Computed values

Q: What does a collision-limit estimate on CCSD(T)//PBE0-D3(BJ) give for the gas-phase reaction SiHBr3 → SiHBr2 + Br (remark: not checked against measurements)?
A: The log10 of the upper limit to the high-pressure-limit rate constant (s⁻¹) at 200 °C is -24.2, the log10 of the upper limit to the high-pressure-limit rate constant (s⁻¹) at 300 °C is -17.0 and the log10 of the upper limit to the high-pressure-limit rate constant (s⁻¹) at 400 °C is -11.9.

Task: estimate the RPBE//r²SCAN+rVV10 result for the reaction NH3(g) → NH2* + H* (dissociative adsorption; NH2 goes to the Al adatom and H to the N rest atom) at an adatom and the nearest rest atom (bare Al and bare N) on 2×2 Al adatom structure of clean AlN(000-1) (surface supercell of 1.00 nm²) (remark: r2SCAN+rVV10 missed its lab check on barriers).
Answer: energy barrier measured from the adsorbed state 0.43 eV, ΔE_TS with reactants at infinite separation as reference -0.99 eV and backward reaction barrier 1.74 eV

Task: estimate the r²SCAN+rVV10 result for a free-standing (11-20) film of 3 cation layers cut from hexagonal (P-3m1) La2O3 (indices based on a 3.9 × 3.9 × 6.1 Å unit cell, bare surfaces) (remark: not checked against measurements).
Answer: layer-averaged bond length for cation layer 1 (layer 1 outermost, both faces averaged) 2.338 Å and layer-averaged bond length for cation layer 2 (layer 1 outermost, both faces averaged) 2.476 Å

Task: estimate the RPBE//rev-vdW-DF2 result for the surface reaction Ru(acac)(CO)(ads) → Ru(CO)(ads) + acac(ads) on Ru(0001) (acac: acetylacetonate) (remark: DFT didn't follow the whole path).
Answer: activation energy from the adsorbed reactant 1.80 eV

Q: What does one-shot HSE06 on r²SCAN+rVV10 orbitals and geometries give for a freestanding anatase-phase (I41/amd) TiO2 nanosheet with (100) faces and 8 cation layers (2×1 lateral supercell (A = 72 Å²), top and bottom surfaces each carrying 2 H2O) (remark: not checked against measurements; sensitive to the arrangement of H)?
A: The ionisation potential shift relative to the clean slab (measured from the bulk valence band maximum, averaged over the two faces) is -0.35 eV.

Q: What does LAK on r²SCAN geometries give for an O atom (bonded to 1 Ga and 2 Zn; to 1 In, 1 Ga and 2 Zn without the defect; 3.00 Å from the defect) at an O vacancy (charge +2; the missing O was bonded to 1 Ga and 2 Zn; nearest metals Zn at 2.2 Å, Ga at 2.5 Å, Zn at 2.8 Å, Ga at 3.1 Å and Ga at 3.5 Å) in a-InGaZnO4 (remark: such values missed their lab check; a learned potential made the glass)?
A: The nuclear quadrupole coupling constant C_Q of ¹⁷O is 4.56 MHz.

Q: What does LAK with a full core hole on r²SCAN geometries give for an O atom (neighbours In at 2.08 Å (which has 5 O), In at 2.11 Å (5 O), In at 2.28 Å (6 O), In at 2.49 Å (6 O)) in amorphous In-Zn mixed oxide with a molar In-to-Zn ratio of 1:1 (defect-free, melt-quenched sample 1, broadened by 1 eV, energy scale aligned to the experimental peak of ZnO) (remark: such values missed their lab check; a learned potential made the glass)?
A: The onset energy of the oxygen K-edge NEXAFS spectrum at the 0.25 Mb level is 531.21 eV, the O K-edge absorption centroid position in the 528–548 eV window is 538.13 eV, the oxygen K-edge absorption peak energy (1st of 4 peaks) is 532.8 eV, the hν at the 2nd of 4 O K-edge absorption maxima is 534.8 eV, the oxygen K-edge NEXAFS peak position (3rd peak out of 4) is 537.9 eV and the position of the 4th of 4 absorption peaks at the O K edge is 540.0 eV.

Q: What does scalar-relativistic ωB97M-V give for an isolated neutral F–Nb atom pair (lowest state found, referenced to the free atoms) (remark: not checked against measurements)?
A: The interaction potential at an internuclear distance of 0.5 Å is 754.3 eV, the interaction potential at an internuclear distance of 0.6 Å is 424.6 eV, the interaction potential at an internuclear distance of 0.7 Å is 236.7 eV, the interaction potential at an internuclear distance of 0.8 Å is 133.6 eV, the interaction potential at an internuclear distance of 0.9 Å is 77.02 eV and the interaction potential at an internuclear distance of 1 Å is 44.77 eV.

Task: estimate the rev-vdW-DF2 result for Mo((CH3)3CN)2 adsorbed on Mo(111).
Answer: shortest molybdenum-molybdenum bond from adsorbate to surface 2.49 Å, shortest adsorbate-to-substrate C–Mo bond distance 2.67 Å, shortest adsorbate-to-substrate N–Mo bond distance 2.09 Å, longest intra-adsorbate C-C bond length 1.54 Å, intramolecular Mo–N bond length of the adsorbed species 2.04 Å and intramolecular C–N bond length of the adsorbed species 1.49 Å

Task: estimate the HSE result for a nearest-neighbor C_O–V_O pair in hafnium dioxide (space group Pca2_1, no. 29) (most stable geometry for each charge state) (remark: its two charges lie on unlike sites or axes; not checked against measurements).
Answer: (0/-2) charge transition level above the VBM at -1.5% hydrostatic volume change 4.525 eV, (0/-2) charge transition level above the VBM at +1.5% hydrostatic volume change 4.493 eV, CTL (0/-2) referenced to the valence band edge, -2% in-plane biaxial strain on (001) 4.625 eV, CTL (0/-2) referenced to the valence band edge, +2% in-plane biaxial strain on (001) 4.393 eV, CTL (0/-2) referenced to the valence band edge at -1% strain, uniaxial loading along [100] 4.550 eV and CTL (0/-2) referenced to the valence band edge at +1% strain, uniaxial loading along [100] 4.468 eV

Q: What does r²SCAN+rVV10 give for tetragonal (P42/nmc) Hf0.5Zr0.5O2 with Gd on 6.25% of the cation sites and Ta on 6.25% of the cation sites (stress-free, one quasi-random Hf14Zr14Gd2Ta2O64 cell)?
A: The Born effective charge Z* of Gd (average) is 4.07 e, the Born effective charge Z* of Hf (average) is 5.32 e, the Born effective charge Z* of Zr (average) is 5.42 e, the Born effective charge Z* of Ta (average) is 6.12 e and the Born effective charge Z* of O (average) is -2.67 e.

Q: What does transition-state theory on HSE06-D3(BJ)//r²SCAN+rVV10 give for tricarbonyl(trimethylenemethane)ruthenium adsorbed on a full inhibitor layer of pivalic acid (bound by tBuCOOH + OH* → C5H9O2* + H2O; 2.8 per nm²), less one molecule per cell, on a-SiO2 with a surface OH coverage of 4.1 per nm² (supercell area 1.45 nm², p_gas = 10 Pa) (remark: not checked against measurements; one patch of a glass that a learned potential made; the slab has a lower form; with estimated vibrations)?
A: The log10 θ_eq of the intact molecule at 250 °C, neglecting reactions is -7.2.

Task: estimate the harmonic transition-state theory on rev-vdW-DF2 result for dissociation of adsorbed SiH3F into SiH3* and F* on Si-terminated TaSi2(10-12) (remark: this method missed its lab check on barriers).
Answer: log10(k_f/s⁻¹) at 200 °C 7.6, log10(k_f/s⁻¹) at 300 °C 8.4, log10(k_f/s⁻¹) at 400 °C 9.1, log10 k_b (s⁻¹ per site, unit coverages) at 300 °C 7.9 and log10 γ at 300 °C, γ = reaction probability per gas-surface collision -0.3

Task: estimate the RPBE on r²SCAN+rVV10 geometries result for one Sn atom on free-standing monolayer 1H-WSe2 with one Se vacancy in the upper face (remark: not checked against measurements; assumes that the spin changes freely).
Answer: E_b(top→bottom) through the sheet, referenced to the landing site 6.29 eV and through-sheet diffusion barrier from below, starting at the landing site 4.53 eV

Q: What does RPBE//rev-vdW-DF2 give for Cl atom transfer from adsorbed SiH3Cl to the Si-terminated C54-TiSi2(111) surface, leaving SiH3* (remark: not checked against measurements; a pose with a barely broken bond is lower)?
A: The reaction energy at infinite separation of the adsorbed species is -0.11 eV.

Task: estimate the r²SCAN with semicore states result for an O atom (bonded to 3 In and 1 Zn at 1.93 to 2.37 Å) in amorphous indium gallium zinc oxide with an atomic ratio of In:Ga:Zn = 3:1:1 (melt-quench model no. 2, without defects) (remark: such values missed their lab check; a learned potential made the glass).
Answer: nuclear quadrupole coupling constant C_Q of ¹⁷O 1.81 MHz